First-principles data

1. ScTiP [P4/nmm, no. 129]: PBEsol (remark: without LO-TO splitting) top zone-centre optical mode 369 cm⁻¹
2. In5P4Sb [I-4m2]: PET-OMat-S (machine-learned potential) modulus of rigidity (Hill average) 26.46 GPa, Young's modulus (Voigt–Reuss–Hill average) 67.89 GPa, C11 93.28 GPa, C12 23.14 GPa, C13 40.30 GPa, C33 74.70 GPa
3. KAcSnPbSe4 [I-4m2]: PBEsol hole effective mass (harmonic mean over directions) 0.093 m0, maximum zone-centre phonon frequency ω$_{max}$ of the modelled cell 195.5 cm⁻¹
4. MgAg$_{2}$TiS$_{4}$ [I-42m, no. 121]: PBEsol C13 58.93 GPa, C33 73.10 GPa, C44 13.74 GPa, Poisson's ratio (Voigt–Reuss–Hill average) 0.414, aggregate compressional wave velocity V$_{P}$ 4.561 km/s, polycrystalline shear wave velocity 1.748 km/s